Compound	Space group	Case	Method	Remark	Electron affinity χ [eV]	experiment
CdTe(100) surface	Pmmn	11.5 Å thick layer	r²SCAN	-	3.91	CdTe (zinc blende, F-43m): electron affinity = 4.28 eV (300 K)
CdSbI	P21/m	sheet, 2 layers	rVV10	-	5.08	-
SiAs	-	sheet	HISS+SOC	-	3.43	-
clinopyroxene MnGeO3(001) surface	-	7.7 Å thick layer	DFT-LDA	not the ground state	4.91	-